DFT results

Ge₆Si₃C (space group I4̄m2), Sn_C, 1/5 substitution | HSE06 hybrid DFT | DOS near E_F (about ±0.4 eV) 0.013 states/eV per atom
Cu₄Zn₂SnPbS₈ (space group Pm) | WC | average volume per atom 20.0 A^3/atom
β-SeO2 (space group Pmc21), Fe substituting for Se (site 1 of 2), 12.5% Fe | DFT-LDA | total magnetization of the cell 3.96 μ_B | maximum spin magnetic moment on a single atom 3.091 μ_B
Mg₅Rh₆Bi, thin (010)-oriented layer, ~13 Å thick ({110} of the parent cubic lattice), outermost Mg replaced by Cd | r2SCAN meta-GGA (remark: doubtful) | DOS near E_F (about ±0.2 eV) 0.432 states/eV per atom
Mo₂VO₆ (space group P4₂/mnm) | HSE06 hybrid DFT | net magnetic moment μ 0.11 Bohr magnetons per atom
Sr₂TaNb₄O₉ (space group P4/mmm) | r2SCAN meta-GGA | DOS near E_F (about ±0.4 eV) 0.182 states/eV per atom
MnPdNiGa (space group I4̄m2), Si_Ga, x_Si = 12.5% | r2SCAN meta-GGA | lattice parameter a 3.917 Å | lattice constant c 6.912 Å | average distance from the dopant site to its 12 nearest neighbors 2.635 Å | per-atom volume change ΔV/V_0 -0.509 %
MgAl₂B₆ (space group P6/mmm), (101̄0) face, 13.6 Å thick | MS-B86bl (remark: doubtful) | workfunction 4.92 eV